Simulation summary

Calculations on PbCdTe2 (space group C2/m) (on the lattice of PbZnTe2) with DFT-PBEsol yield a calculated band gap of 0.0 eV. With evGW0@r2SCAN, we obtain for Cu₂ZnSiTe₂Se₂ (space group Fmm2, orthorhombic) (pressure: 8 GPa) a calculated band gap of 0.9 eV. With LAK, we obtain for CaAg₂O₄ (space group I4₁/a, tetragonal) a calculated band gap of 1.4 eV. With PBEsol+DMFT, we obtain for Mn₃Co₂PtNi₂ (space group Fmm2, orthorhombic) (+1.2% biaxial strain parallel to (001)) a calculated band gap of 0.0 eV. With HSEsol, we obtain for orthorhombic ZnSiN2 (space group Pna21) (+4.5% shear strain between [001] and [100]) a calculated band gap of 4.7 eV. With GW (G0W0 from r2SCAN), we obtain for CsMg3ZnPAs2 (space group Pmm2) (-1.5% biaxial strain in the (010) plane, other dimensions held) a calculated band gap of 1.9 eV. Calculations on SrNiPdSi (space group P-6m2) with hybrid DFT (HSE06) yield a calculated band gap of 0.0 eV. Calculations on Cs2LiInCl6 (space group Fm-3m) (on the lattice of Cs2LiFeCl6) with GW (G0W0 from r2SCAN) yield a calculated band gap of 5.7 eV. Calculations on Al₅InP₂As₄ (space group P3m1, trigonal) (-1% uniaxial strain parallel to [1-100]) with vdW-DF-C09 yield a calculated band gap of 0.7 eV. With hybrid DFT (HSE06), we obtain for HfMoSiC3 (space group P3m1) a calculated band gap of 0.0 eV. With r2SCAN0, we obtain for GdCuF6 (space group R-3m) a calculated band gap of 4.4 eV. Calculations on PbGeSi₄N₈ (space group Pm, monoclinic) with GLLB-SC yield a calculated band gap of 3.0 eV. Calculations on ZrPt₂In (space group P4/mmm, tetragonal) with hybrid DFT (HSE06) yield a calculated band gap of 0.0 eV. Calculations on SiSeS (space group Pbcm, orthorhombic) (ordered, space group Pbcm, 33% unlike pairs) with HSE06+D3 yield a calculated band gap of 3.5 eV. Calculations on CaSnCl4 (space group C2/m) with MS1 yield a calculated band gap of 3.3 eV. Calculations on ZrTiN2 (space group C2) (-4.5% biaxial strain in the (010) plane) with HSEsol yield a calculated band gap of 0.0 eV.